At the DFT-r2SCAN level, AgBaGa<sub>11</sub> (C2/m) shows a spectral extent of optical hyperbolicity of 0.00 eV and an interband ε<sub>2</sub> averaged over 800–2500 nm of 90.
At the DFT-r2SCAN level, Cu<sub>2</sub>Ga<sub>9</sub>In<sub>3</sub> (Immm) shows a spectral extent of optical hyperbolicity of 0.00 eV and an interband ε<sub>2</sub> averaged over 800–2500 nm of 103.
According to DFT-r2SCAN, Ga<sub>6</sub>MgSn (Amm2) has a spectral extent of optical hyperbolicity of 0.00 eV and an interband ε<sub>2</sub> averaged over 800–2500 nm of 106.
At the DFT-r2SCAN level, YHf2N3 (P-3m1) shows a spectral extent of optical hyperbolicity of 0.00 eV and an interband ε<sub>2</sub> averaged over 800–2500 nm of 11.
According to r2SCAN+rVV10, BiPSi (Pc) has a spectral extent of optical hyperbolicity of 1.33 eV and an interband ε<sub>2</sub> averaged over 800–2500 nm of 1.3.
According to DFT-r2SCAN, Mg6PdAu2 (P-3m1) has a spectral extent of optical hyperbolicity of 0.00 eV and an interband ε<sub>2</sub> averaged over 800–2500 nm of 30.
At the DFT-r2SCAN level, Al<sub>3</sub>AuSc<sub>2</sub> (Pmm2) shows a spectral extent of optical hyperbolicity of 0.00 eV and an interband ε<sub>2</sub> averaged over 800–2500 nm of 32.
According to DFT-r2SCAN, AuNb<sub>4</sub> (Fmmm) has a spectral extent of optical hyperbolicity of 0.00 eV and an interband ε<sub>2</sub> averaged over 800–2500 nm of 57.